Computed values

[PBEsol] monoclinic polymorph of Hf0.5Zr0.5O2 (space group P21/c), +1% biaxial strain relative to the polar phase's (001) plane, lowest-energy orientation for this phase, one Hf16Zr16O64 SQS cell (remark: not checked against measurements): computed band gap = 3.74 eV
[r2SCAN] Gd,Nb co-doped antipolar orthorhombic Pbca HfO2 with 3.12% Gd and 3.12% Nb on the cation sites, stress-free, Hf30GdNbO64 SQS supercell, one configuration (remark: not checked against measurements; 4f levels left out): computed band gap (counting any defect levels) = 3.61 eV
[DD-PBE0 on r2SCAN+rVV10 geometries] anatase TiO2 with 2 Dy for Ti and 1 O vacancy in 16 formula units, lowest arrangement found, stress-free, space group P1 (remark: not checked against measurements; the anatase cell is probably only metastable; 4f levels left out): computed band gap = 3.79 eV
[HSE06 on r2SCAN+rVV10 geometries] TiO2:Sc,Ta (α-PbO2 type, 1 Sc_Ti + 1 Ta_Ti per 16 f.u.), most favorable arrangement found, P1 symmetry, no external stress (remark: not checked against measurements; the α-PbO2-type cell's phonons weren't tested): computed band gap = 4.32 eV
[HSE06] wurtzite Zn0.67Mg0.33O with Sr on 4.17% of the cation sites, stress-free, one quasi-random Zn30Mg16Sr2O48 cell (remark: this method missed its lab check): computed band gap (counting any defect levels) = 3.34 eV
[r2SCAN] tetragonal (P42/nmc) Hf0.5Zr0.5O2 with uncompensated vacancies on 3.12% of the O sites, clamped to the polar phase's (001) plane at 0% biaxial strain, in its own lowest orientation, one quasi-random Hf16Zr16O62 cell (remark: not checked against measurements): computed band gap (counting any defect levels) = 1.38 eV
[HSE06 on r2SCAN+rVV10 geometries] La,Nb-codoped polar orthorhombic HfO2 (Pca2₁) with 3.12% La and 3.12% Nb on the cation sites, stress-free cell, one SQS of composition Hf30LaNbO64, uniform +P to -P reversal, polar ↔ spacer layers (remark: another path to the same state is lower): computed band gap (at the transition state) = 4.99 eV
[r2SCAN+rVV10] Sc-doped monoclinic Hf0.5Zr0.5O2 (P21/c) with Sc on 6.25% of cation sites and charge-compensating vacancies on 1.56% of O sites, +3% biaxial strain relative to the polar phase's (111) plane, lowest-energy orientation for this phase, one Hf15Zr15Sc2O63 SQS cell (remark: not checked against measurements): computed band gap (counting any defect levels) = 4.04 eV
[rev-vdW-DF2] monolayer SnS2 on a polar monolayer of α-In2Se3-type Ga2Se3, 1×1 on 1×1 cells, the polar layer strained to fit, the polar layer's dipole away from SnS2, which lies on its sixfold side (remark: not checked against measurements): computed band gap = 0.53 eV
[LDA] rutile TiO2 with 1 Ti replaced by Al and 1 O by F in a supercell of 8 formula units, (101) epilayer commensurately strained on SnO2, most stable atomic arrangement identified, sp. gr. P1 (remark: not checked against measurements; for one orientation of the dopants): computed band gap = 2.25 eV
[LDA] wz-AlN:B,La with 4.17% B and 4.17% La as percentages of all cation sites, stress-free, Al44B2La2N48 SQS supercell, one configuration (remark: the same calculation in HSE06 missed its lab check): computed band gap (counting any defect levels) = 3.37 eV
[rev-vdW-DF2] bilayer of WSSe (Se-W-S from the bottom) on MoSSe (Se-Mo-S from the bottom) in AbA BcB stacking, stacking written from the bottom layer up, anion sites capitalized, lattice mismatch fully accommodated by strain (remark: not checked against measurements): computed band gap = 0.72 eV
[r2SCAN+rVV10] a parallel bilayer of GaSe-type AlS on H-MoTe2 in AbA CaaC stacking, sites lettered from the bottom, anions in capitals, strained to a common lattice (remark: not checked against measurements): computed band gap = 0.98 eV
[HSE06 on r2SCAN+rVV10 geometries] Ruddlesden-Popper Ba2ZrO4, (001) film at -2% biaxial strain, space group I4/mmm (remark: not checked against measurements): computed band gap = 4.80 eV
[HSE06 on r2SCAN+rVV10 geometries] Ca-doped polar orthorhombic (Pca2_1) Hf0.5Zr0.5O2 with Ca on 3.12% of cation sites, compensating vacancies on 1.56% and uncompensated vacancies on 1.56% of the O sites, stress-free cell, one SQS of composition Zr16Hf15CaO62, uniform +P to -P reversal, polar ↔ spacer layers: computed band gap (at the transition state) = 2.10 eV
[r2SCAN] polar orthorhombic (Pca21) Hf0.5Zr0.5O2 with Ca on 6.25% of the cation sites and compensating vacancies on 3.12% of the O sites, (001) film, equibiaxial strain 0%, one SQS realization, cell contents Hf15Zr15Ca2O62 (remark: not checked against measurements): computed band gap (counting any defect levels) = 4.03 eV